r²SCAN predicts that a Zn atom (bonded to 4 O; 2.54 Å from the defect) at an O vacancy holding two H (charge 0; as two H on metals; the missing O was bonded to 2 In and 2 Zn; nearest metals Zn at 1.9 Å, In at 2.2 Å, In at 2.5 Å, Zn at 2.7 Å and Zn at 3.6 Å) in amorphous In-Zn-O with In:Zn = 1:5 (remark: such values missed their lab check; a learned potential made the glass; the sign means little, as η is near 1) has a QCC C_Q for Zn-67 of 20.6 MHz and a quadrupolar asymmetry of 0.93.
r²SCAN gives a Zn atom (bonded to 5 O; 3.36 Å from the defect) at an O vacancy (charge +2; the missing O was bonded to 4 Zn; nearest metals Zn at 1.9 Å, Zn at 2.0 Å, Zn at 2.3 Å, Zn at 2.4 Å and Ga at 2.9 Å) in amorphous Ga-Zn oxide (Ga:Zn = 1:5) (remark: such values missed their lab check; a learned potential made the glass) a QCC C_Q for Zn-67 of 17.3 MHz and a quadrupolar asymmetry of 0.63.
LAK on r2SCAN geometries gives a Zn atom (bonded to 4 O at 1.91 to 2.10 Å) in amorphous Ga-Zn oxide (Ga:Zn = 1:2) (defect-free, quenched sample 6) (remark: such values missed their lab check; a learned potential made the glass) a QCC C_Q for Zn-67 of 18.7 MHz.